DFT results

r2SCAN run on MoSi2 (I4/mmm), Cl at a vacancy trap on the Mo sublattice, Cl next to 5 Si finished: closest Cl-Si contact = 2.07 angstrom, off-center displacement of Cl from the vacancy at the nearest ideal Mo site = 0.91 angstrom